DFT-PBEsol run on Ca6Si2SO (C2/m) (remark: doubtful: the cell and its end members may not have kept one structure) finished: ΔE_mix vs. Imma Ca3SiO and Imma Ca3SiS = 33.66 meV per atom